Computed values

At the DFT-PBE level, Si6CSn5 (Cm, #8) (+2.4% uniaxial strain along [100]) shows a lattice constant a of 17.44 Å, a b-axis lattice constant of 3.189 Å, a unit-cell edge length c of 9.755 Å, a density of 4.776 g/cc, a mean nearest-neighbour (NN) spacing of 2.359 Å and a minimum first-shell coordination distance d_min of Sn of 2.345 Å.
At the DFT-PBE level, AlGaIn2O6 (R3, #146) (-0.8% biaxial strain in the (0001) plane) shows a lattice constant a of 5.248 Å, a unit-cell edge length c of 14.03 Å, a density of 6.286 g/cc, a mean nearest-neighbour (NN) spacing of 1.988 Å, a minimum first-shell coordination distance d_min of Al of 1.939 Å and a longest center-to-vertex distance in the Al coordination polyhedron of 1.980 Å.
According to PBE+U, In6Cd2PtGd2 (P4/mmm, #123) has a lattice constant a of 4.702 Å and a unit-cell edge length c of 12.07 Å.
According to DFT-PBE, HfSiO4 (Cmmm, #65) (+1.2% biaxial strain in the (001) plane) has a lattice constant a of 6.454 Å, a b-axis lattice constant of 6.658 Å, a unit-cell edge length c of 2.958 Å, a density of 7.069 g/cc, a mean nearest-neighbour (NN) spacing of 1.875 Å and a minimum first-shell coordination distance d_min of Hf of 2.053 Å. In the lab, unstrained HfSiO4 (hafnon (zircon type), I41/amd) shows a density of 6.97 g/cm³.